Formula & Case & Method & Result \\
\hline
intermediate 2 of the Si(NH2)(OH)2-NHSiH3 + H3PO4 reaction (Si–N cleavage, aqueous, silicon nitride cluster model) & 3 further explicit waters, etchant at 1 mol/L, associative path; at this point: adduct & ωB97M-V/SMD//B3LYP-D4 & Wiberg index of the scissile Si–N bond to the leaving group 0.46; IAO partial charge of the central Si 1.84 e; IAO-derived partial atomic charge on the N being displaced -0.93 e \\
first intermediate in the H3PO4-assisted hydrolysis of the Si-N bond of the silicon nitride cluster model Si(NH2)(OH)2-NHSiH3 in aqueous solution & 3 further explicit waters, etchant at 1 mol/L, associative path; at this point: adduct & ωB97M-V/SMD//B3LYP-D4 & Wiberg index of the scissile Si–N bond to the leaving group 0.78; IAO partial charge of the central Si 1.81 e; IAO-derived partial atomic charge on the N being displaced -1.19 e \\
the sixth transition state in the aqueous cleavage of the Si-N bond of Si(NH2)2F-NHSiH3 (a cluster model of silicon nitride) by HF2⁻ & 2 further explicit waters, etchant at 1 mol/L, associative path; at this point: Si-N breaks & ωB97M-V/SMD//B3LYP-D4 & Wiberg index of the scissile Si–N bond to the leaving group 0.13; IAO partial charge of the central Si 1.89 e; IAO-derived partial atomic charge on the N being displaced -0.99 e \\
first transition state in the aqueous cleavage of the Si-N bond of Si(NH2)2F-NHSiH3 (a cluster model of silicon nitride) by acid hydrolysis with H3O⁺ & 2 further explicit waters, etchant at 1 mol/L, associative path; at this point: Si-O forms & ωB97M-V/SMD//B3LYP-D4 & Wiberg index of the scissile Si–N bond to the leaving group 0.83; IAO partial charge of the central Si 1.90 e; IAO-derived partial atomic charge on the N being displaced -1.20 e; Wiberg bond index of the forming Si–O bond 0.05 \\